Computed values

PBE0-D3(BJ) on r2SCAN+rVV10 geometries gives one NO molecule in SiO₂ (amorphous) (remark: not checked against measurements; a learned potential made the glass; the search can miss sites where the gas takes an electron or reacts) a ΔE_sol (free gas → lowest-energy site, negative if exothermic, median over 5 cells) of -0.26 eV.
r2SCAN on r2SCAN+rVV10 geometries gives one HF molecule in organosilicate glass (SiCOH) with two methyl groups to three Si (modelled as Si27C18O45H54) (remark: not checked against measurements; the glass is a bond-switching model) a ΔE_sol (free gas → lowest-energy site, negative if exothermic, median over 5 cells) of -0.45 eV.
PBE0-D3(BJ) on r2SCAN+rVV10 geometries gives one H2 molecule in hydrogenated amorphous silicon carbon nitride (SiCN:H) with 39 at.% H (model composition Si₃₆N₂₂C₂₈H₅₄) (remark: not checked against measurements; the glass is a bond-switching model) a ΔE_sol (free gas → lowest-energy site, negative if exothermic, median over 5 cells) of -0.16 eV.
PBE0-D3(BJ) on r2SCAN+rVV10 geometries predicts that one Kr atom in amorphous SiOCN with 11% H (modelled as Si40O40N18C10H14) (remark: not checked against measurements; the glass is a bond-switching model) has a ΔE_sol (free gas → lowest-energy site, negative if exothermic, median over 5 cells) of -0.35 eV.
rev-vdW-DF2 on r2SCAN+rVV10 geometries predicts that one HCl molecule in hydrogenated amorphous carbon (a-C:H) with 36% H (modelled as C96H54) (remark: not checked against measurements; the glass is a bond-switching model; for the intact gas, which may also react with the glass) has a ΔE_sol (free gas → lowest-energy site, negative if exothermic, median over 5 cells) of -0.46 eV.